Within MACE-MPA-0 (machine-learned potential), Pd3Sb2 (space group Ibam, #72) is found to have an E_form of -0.4 eV atom⁻¹.

Within DFT-PBEsol, Eu2Ir3Pt (space group R-3m) is found to have an E_form of -0.7 eV atom⁻¹.

Within DFT-HSE06, rock-salt InAs (space group Fm-3m, #225) (remark: doubtful: it includes the strain energy of another functional's geometry) is found to have an E_form of -0.1 eV atom⁻¹. Experimentally, InAs (F-43m) has a formation enthalpy of -58.6 kJ/mol (298 K).

Within optB88-vdW, TaNb2W3 (space group P4/mmm) (remark: doubtful: it includes the strain energy of another functional's geometry) is found to have an E_form of 0.0 eV atom⁻¹.

Within SevenNet-0 (machine-learned potential), KLaS2 (space group R-3m) is found to have an E_form of -1.9 eV atom⁻¹.

Ti5Tl3 (space group Cmmm, #65) was studied in DFT-r2SCAN (remark: doubtful: it includes the strain energy of another functional's geometry), where its E_form equals 0.0 eV atom⁻¹.

Within PET-MAD-S 1.6 (machine-learned potential), Ta2Ru5As (space group Pbam) is found to have an E_form of -0.4 eV atom⁻¹.

Ag2MnSbSe4 (space group Pmn21, #31) was studied in MACE-MPA-0 (machine-learned potential), where its E_form equals -0.2 eV atom⁻¹.

Within AM05, ZrV2Ge2 (space group P4/mbm) (remark: doubtful: it includes the strain energy of another functional's geometry) is found to have an E_form of -0.4 eV atom⁻¹.

Within DFT-HSE06, Pt2CuIn4 (space group R-3m, #166) (remark: doubtful: it includes the strain energy of another functional's geometry) is found to have an E_form of -0.4 eV atom⁻¹.

Within MACE-MPA-0 (machine-learned potential), AgAsO3 (space group C2/m) is found to have an E_form of -1.0 eV atom⁻¹.

HfP2O6Cl2 (space group P-3m1, #164) was studied in r2SCAN+D3(BJ), where its E_form equals -2.6 eV atom⁻¹.

Sc4TaS2 (space group Cmcm, #63) was studied in rev-vdW-DF2 (remark: doubtful: it includes the strain energy of another functional's geometry), where its E_form equals -0.9 eV atom⁻¹.

InGa5BAs7 (space group R3m, #160) was studied in r2SCAN+SOC (remark: doubtful: it includes the strain energy of another functional's geometry), where its E_form equals -0.3 eV atom⁻¹.

Mg6Y6Rh2Ag2ZnAu (space group P-6) was studied in TM (remark: doubtful: it includes the strain energy of another functional's geometry), where its E_form equals -0.4 eV atom⁻¹.

Fe3RuAl12 (space group Amm2, #38) was studied in DFT-r2SCAN, where its E_form equals -0.3 eV atom⁻¹.

Tl2HgSnTe4 (space group I-42m, #121) was studied in PET-OMAD-S (machine-learned potential), where its E_form equals -0.2 eV atom⁻¹.

Within SevenNet-l3i5 (machine-learned potential), Co5Sb4 (space group I4/m, #87) is found to have an E_form of -0.1 eV atom⁻¹.

Within r2SCAN+D3(BJ)-ATM, Ga2SiS (space group I-42d, #122) is found to have an E_form of -0.4 eV atom⁻¹.

Bi2YInO6 (space group Pc, #7) was studied in r2SCAN-L (remark: doubtful: it includes the strain energy of another functional's geometry), where its E_form equals -2.0 eV atom⁻¹.

Within r2SCAN+rVV10, ScAgGa (space group P63/mmc) is found to have an E_form of -0.5 eV atom⁻¹.

Within DFT (LDA), Hf3Nb3B4 (space group Amm2, #38) (remark: doubtful: it includes the strain energy of another functional's geometry) is found to have an E_form of -0.6 eV atom⁻¹.

Within MACE-MPA-0 (machine-learned potential), Ca4RhAu3 (space group R-3m, #166) is found to have an E_form of -0.7 eV atom⁻¹.

Ba3Lu4O9 (space group R3) was studied in DFT-r2SCAN, where its E_form equals -3.5 eV atom⁻¹.